When a (001) superlattice of perovskite SrTiO3 and LaScO3 (1 and 1 cation planes in turn, stress-free, space group Pc, pseudocubic axes a ≤ b) is calculated with DFT (LDA) (remark: not checked against measurements), the lattice parameter a is 3.931 Å, the lattice parameter b is 3.931 Å, the unit-cell edge length c is 3.928 Å, the volume per formula unit is 60.71 Å3, the average cation–anion–cation bond angle between linked octahedra is 157.3 deg and the maximum deviation of the cell angles from 90° is 0.1 deg.
When Zn$_{0.67}$Mg$_{0.33}$O, layered hexagonal, buckling suppressed by constraint, Sc dopant on 4.17% and compensating V$_{cation}$ on 2.08% of cation sites (zero stress, one Zn$_{29}$Mg$_{16}$Sc$_2$O$_{48}$ special quasirandom structure (SQS)) is calculated with r2SCAN+rVV10 (remark: not checked against measurements), the lattice parameter a is 3.451 Å and the cell parameter c is 4.329 Å.
When rutile TiO2 with 1 Gd for Ti and 1 Ta for Ti in 16 formula units (lowest arrangement found, stress-free, space group Cm, the ideal rutile cell's axes a ≤ b) is calculated with DFT (PBEsol) (remark: not checked against measurements; the rutile cell can't hold a distortion that may lower it), the lattice parameter a is 4.629 Å, the lattice parameter b is 4.629 Å, the unit-cell edge length c is 2.994 Å, the volume per formula unit is 32.08 Å3 and the maximum deviation of the cell angles from 90° is 0.5 deg.
We ran DFT (PBEsol) on perovskite-type BaZrO$_3$ in which yttrium replaces 1 of the zirconium atoms and fluorine replaces 1 of the oxygen atoms in 8 formula units (most favorable arrangement found, cell and ions relaxed, space group Cm (No. 8), referred to pseudo-cubic axes a ≤ b ≤ c) (remark: not checked against measurements) and found that its lattice parameter a is 4.194 Å, its lattice parameter b is 4.199 Å, its unit-cell edge length c is 4.199 Å, its volume per formula unit is 73.96 Å3, its average cation–anion–cation bond angle between linked octahedra is 168.0 deg and its maximum deviation of the cell angles from 90° is 0.2 deg.
When layered hexagonal AlN alloyed with Ga and Gd (8.33% and 8.33% of the cation sublattice, respectively), flat layers imposed (zero stress, one Al$_{40}$Ga$_4$Gd$_4$N$_{48}$ special quasirandom structure (SQS)) is calculated with r2SCAN+rVV10 (remark: not checked against measurements), the lattice parameter a is 3.358 Å and the cell parameter c is 4.294 Å.
We ran DFT (LDA) on zinc blende AlN with P on 2.08% of the anion sites (stress-free, Al48PN47 cell) (remark: not checked against measurements) and found that its lattice parameter a is 4.364 Å.
We ran r2SCAN+rVV10 on oxygen-deficient layered hexagonal ZnO (no buckling allowed) with Na at a cation fraction of 8.33% compensated by vacancies at 4.17% of the oxygen positions (zero stress, one Zn$_{44}$Na$_4$O$_{46}$ special quasirandom structure (SQS)) (remark: not checked against measurements) and found that its lattice parameter a is 3.450 Å and its cell parameter c is 4.421 Å.
We ran DFT (LDA) on (In, Mo) co-doped rutile TiO$_2$ with 2 In and 1 Mo on Ti sites in 16 formula units (most stable configuration found, cell and ions fully relaxed, P1 symmetry, ideal rutile axes (a ≤ b)) (remark: not checked against measurements; the rutile cell can't hold a distortion that may lower it) and found that its lattice parameter a is 4.594 Å, its lattice parameter b is 4.610 Å, its unit-cell edge length c is 2.966 Å, its volume per formula unit is 31.41 Å3 and its maximum deviation of the cell angles from 90° is 0.6 deg.
We ran DFT (LDA) on perovskite BaTiO3 with 1 Zn for Ti and 2 Ta for Ti in 8 formula units (lowest arrangement found, stress-free, space group Cm, pseudocubic axes a ≤ b ≤ c) (remark: not checked against measurements) and found that its lattice parameter a is 3.983 Å, its lattice parameter b is 3.983 Å, its unit-cell edge length c is 3.987 Å, its volume per formula unit is 63.26 Å3, its average cation–anion–cation bond angle between linked octahedra is 175.8 deg and its maximum deviation of the cell angles from 90° is 0.1 deg.
When CdSe (cadmium selenide) in P6$_3$mc, No. 186 (wurtzite phase) is calculated with RPBE, the lattice parameter a is 4.446 Å and the cell parameter along the c axis is 7.255 Å.
When sphalerite-type BeO with Mg occupying 8.33% of the cation sublattice (zero stress, one Be$_{44}$Mg$_4$O$_{48}$ special quasirandom structure (SQS)) is calculated with r2SCAN+rVV10 (remark: not checked against measurements), the lattice parameter a is 3.856 Å.
When layered hexagonal GaN alloyed with Mg and W (25% and 8.33% of the cation sublattice, respectively), flat layers imposed (zero stress, one Ga$_{32}$Mg$_{12}$W$_4$N$_{48}$ special quasirandom structure (SQS)) is calculated with DFT (PBEsol) (remark: not checked against measurements), the lattice parameter a is 3.408 Å and the cell parameter c is 4.572 Å.
When zinc blende GaN with Mg on 12.5% of the cation sites and Ge on 12.5% of the cation sites (stress-free, one quasi-random Ga36Mg6Ge6N48 cell) is calculated with r2SCAN+rVV10 (remark: not checked against measurements), the lattice parameter a is 4.504 Å.
We ran r2SCAN+rVV10 on layered hexagonal (held flat) AlN with Mg on 16.7% of the cation sites and Sn on 16.7% of the cation sites (stress-free, one quasi-random Al32Mg8Sn8N48 cell) (remark: not checked against measurements) and found that its lattice parameter a is 3.396 Å and its cell parameter c is 4.324 Å.
We ran DFT (r2SCAN) on wurtzite GaN co-doped with Mg (16.7% of cation sites) and Hf (16.7% of cation sites) ((0001) film, 0% biaxial strain, one Ga$_{32}$Mg$_8$Hf$_8$N$_{48}$ SQS) (remark: not checked against measurements) and found that its lattice parameter a is 3.285 Å and its cell parameter c is 5.223 Å.
When Al-substituted polar orthorhombic ZrO$_2$ with Al on 12.5% of cation sites and 3.12% of the O sites vacant to compensate it ((001) film, -2% biaxial strain, one Zr$_{28}$Al$_4$O$_{62}$ SQS) is calculated with DFT (LDA) (remark: not checked against measurements; the polar phase is strongly distorted), the lattice parameter a is 5.066 Å, the lattice constant b is 4.884 Å and the cell parameter c is 5.078 Å.